HSE06 gives KCl2F in P-6m2 a V/N of 30 Å³ per atom. mBJ gives Cs<sub>6</sub>PtO<sub>2</sub> in P-31m a calculated mBJ band gap indirectness (E<sub>dir</sub> − E<sub>g</sub>) of 0.02 eV. r2SCAN gives CuMo2B3 in P-6m2 a V/N of 10 Å³ per atom. r2SCAN gives Cs<sub>2</sub>MgHfO<sub>4</sub> in I-4 a ρ of 5.45 g/cc, a signed distance to the hull of all other phases (positive above) of 66 meV per atom and a cohesive energy of 5.30 eV atom⁻¹. evGW0 gives Hg<sub>2</sub>SO<sub>4</sub> in Pmma a calculated energy band gap of 3.7 eV. PBEsol, for the best-conducting or the mean polarisation gives Mg<sub>2</sub>PdGa in Fm-3m (wavelength: 633, thickness: 10) a lowest plasmon resonance energy (max-conductivity or avg. polarization) of 12.95 eV. r2SCAN predicts that LiPd<sub>2</sub>CuH in P4/mmm has an electrical resistivity at 300 K of 8 micro-ohm cm. r2SCAN predicts that MoOsB<sub>4</sub> in P-6m2 has a 1/α at 30.4 nm (TDDFT) of 17.5 nm, a 1/α at 58.4 nm (TDDFT) of 5.7 nm, a TDDFT reflectance at 30.4 nm of 0.98 % and a TDDFT reflectance at 58.4 nm of 45.0 %. rev-vdW-DF2 gives Ge<sub>5</sub>Sb<sub>2</sub>Se<sub>8</sub> in Cm a formation enthalpy of -0.3 eV atom⁻¹. r2SCAN+rVV10 predicts that Li<sub>2</sub>Ge<sub>3</sub>ON<sub>4</sub> in P2<sub>1</sub> has a formation enthalpy of -0.8 eV atom⁻¹. r2SCAN predicts that Ni<sub>3</sub>Al<sub>7</sub> in Im-3m has a ρ of 4.22 g/cc, a signed distance to the hull of all other phases (positive above) of 34 meV per atom, a cohesive energy of 4.36 eV atom⁻¹ and a DOS(E<sub>F</sub>) of 0.26 per eV per atom. HSE06 gives TlPbBr<sub>3</sub> in Cmcm a calculated energy band gap of 3.1 eV. r2SCAN gives IrPtP in F-43m a r2SCAN logarithmically averaged phonon energy ħω_log of 7.0 meV, a London magnetic penetration depth of the defect-free crystal from r2SCAN of 61 nm, a ξ<sub>clean</sub> (r²SCAN) of 29 nm, a relative spread of the superconducting gap Δ<sub>k</sub> across the Fermi surface in r2SCAN of 84 % and a twice the first moment of the Eliashberg function α²F(ω) in r2SCAN of 319 meV². PBEsol gives perovskite Sc<sub>3</sub>AlN a formation enthalpy of -1.2 eV atom⁻¹. r2SCAN predicts that Cd<sub>7</sub>In<sub>2</sub>Te<sub>10</sub> in C2 has a high-frequency dielectric constant ε<sub>∞</sub> (r2SCAN) of 7.80. r2SCAN predicts that LaNb<sub>4</sub>O<sub>6</sub> in P4/mmm has a V/N of 13 Å³ per atom.